First-principles data

According to GGA-PBEsol, IrCo2Ni in P4/mmm (remark: not the ground state) has a net magnetic moment of 0.92 μB per atom. According to GGA-PBE, rhombohedral AlBi₂FeO₆ in R3 (uniaxially strained by -1.5% along [0001], zero transverse strain) (remark: not the ground state) has a net magnetic moment of 0.50 μB per atom. At the r²SCAN level, westerveldite (AsFe) ((010) biaxial strain, ε = +1.2%) shows a net magnetic moment of 0.00 μB per atom. According to GGA-PBEsol, orthorhombic CuGaO₆Sn₂ in Pmm2 (lattice parameters set to CuInSn₂O₆ values) has a net magnetic moment of 0.03 μB per atom.